Simulation summary

formula; symmetry; theory; result
Y₂AgAu₄Al₃ intermetallic; P-4m2; DFT (r2SCAN); formation energy per atom -0.64 eV atom⁻¹
Cs2PbCuF6; I4/mmm; r²SCAN+U; net magnetic moment μ 0.00 μB/atom
lithium ytterbium fluoride (LiYbF₄); I4₁/a; hybrid DFT (HSE06); theoretical electronic band gap 6.70 eV
lanthanum gallium fluoride (LaGaF₆); Fm-3m; hybrid DFT (HSE06); theoretical electronic band gap 8.95 eV
Y₅Ru₃Ga₂ intermetallic; I2₁3; DFT (r2SCAN); "11 component of the elastic stiffness tensor in Voigt notation 137 GPa; 12 component of the elastic stiffness tensor in Voigt notation 64.6 GPa; 44 component of the elastic stiffness tensor in Voigt notation 37.2 GPa"
C₁₅H₁₈FeLiN; P-1; DFT (r2SCAN); non-SOC r2SCAN band gap 3.06 eV
HfZnGa₂ intermetallic; P4/mmm; DFT (r2SCAN); "closest Hf–Ga contact distance 2.83 Å; closest Zn–Ga contact distance 2.83 Å"
Y2NiGeO6; P21/c; r²SCAN+U; "⟨q_Bader⟩(Y) 2.25 e; ⟨q_Bader⟩(Ni) 1.31 e; ⟨q_Bader⟩(Ge) 2.51 e; ⟨q_Bader⟩(O) -1.39 e"
K₂LiGaBi₂ intermetallic; Ibam; r²SCAN+rVV10; CBM effective mass 0.77 m0
HfTi₂NiPd₃As₄; Pm; DFT (r2SCAN); "4d-projected electron count per Pd site in the occupied bands 9.2; palladium 4d band centre (filled states only, Fermi level at zero) -3.75 eV; 4s-projected electron count per As site in the occupied bands 1.6; arsenic 4s band centre (filled states only, Fermi level at zero) -12.11 eV; 4p-projected electron count per As site in the occupied bands 3.8; arsenic 4p band centre (filled states only, Fermi level at zero) -4.24 eV"
zinc scandium sulfide (ZnSc₅S₈); F-43m; DFT (r2SCAN); mean atomic volume 21.3 Å^3/atom
HfNi₂Ir intermetallic; P4/mmm; DFT (r2SCAN); density of electronic states at ε_F 0.65 per eV per atom
molybdenum chloride (MoCl₄); P-31m; hybrid DFT (HSE06); theoretical direct gap E_g^dir 1.49 eV
C11H11FN2O; P21; r²SCAN+rVV10 shifted to the HSE06 gap; "lowest photon energy with direct absorption coefficient α_dir ≥ 1 μm⁻¹ 5.04 eV; theoretical absorption edge offset above E_g 0.07 eV; lowest photon energy with direct absorption coefficient α_dir ≥ 10 μm⁻¹ 5.28 eV; α_direct at λ = 589 nm 0.00 per μm; theoretical maximum power conversion efficiency of a 0.5 μm thick solar cell from direct absorption 0.0 %"
La₂Ag₅Zn₅ intermetallic; Pmmm; DFT (r2SCAN); "closest Zn–Zn contact distance 2.69 Å; closest Ag–Zn contact distance 2.73 Å; closest La–Ag contact distance 3.11 Å"
MgGa₆Al intermetallic; P4/mmm; DFT (r2SCAN); "CIE L* 90; colour parameter a* 0.00; b* coordinate in CIELAB colour space -1; C*_ab 1"
LaY₂Al intermetallic; Amm2; DFT (r2SCAN); net magnetic moment μ 0.07 μB/atom
thulium nickel germanide (TmNiGe); Pnma; DFT (r2SCAN); "volume-specific absorption cross-section σ_abs/V of a small sphere in H₂O (400–700 nm) 16 μm²/μm³; volume-specific absorption cross-section σ_abs/V of a small sphere in H₂O (700–1350 nm) 7.3 μm²/μm³"
calcite-type VBO₃; -; hybrid DFT (HSE06); highest V on-site moment magnitude within atom-centered spheres 1.60 μB
C₁₆H₈F₄I₂N₂O₂; P-1; r²SCAN+rVV10; "electron DOS effective mass 2.7 m0; effective density of states in the conduction band at 300 K 1.1e+20 cm⁻³; energy separation to the next conduction band 1.22 eV; valence-band hole effective mass 2.5 m0; hole DOS mass m_dh 2.8 m0; effective density of states for holes at T = 300 K 1.2e+20 cm⁻³"
lanthanum gold germanide (La₃AuGe₂); Pnma; DFT (r2SCAN); "absolute value of the spin moment μ_S at the La site (SOC included) 0.19 μB; net spin magnetic moment including spin–orbit interaction 1.74 μB per formula unit"
calcium bismuth sulfide (CaBi₂S₄); Cmcm; r²SCAN+rVV10; "closest Bi–S contact distance 2.71 Å; closest Ca–S contact distance 2.78 Å"
AgGa₅ intermetallic; Cmmm; DFT (r2SCAN); "Ag 4d PDOS at E_F (states/eV/Ag atom) 0.065; Ga 4s PDOS at E_F (states/eV/Ga atom) 0.12; Ga 4p PDOS at E_F (states/eV/Ga atom) 0.26"
EuPo; Fm-3m; r²SCAN+rVV10; "absorptive part of the interband relative permittivity at 0.5 eV 6.7; absorptive part of the interband relative permittivity at 0.75 eV 4.7; absorptive part of the interband relative permittivity at 1 eV 3.9; absorptive part of the interband relative permittivity at 1.25 eV 3.8; absorptive part of the interband relative permittivity at 1.5 eV 2.8; absorptive part of the interband relative permittivity at 2 eV 1.8"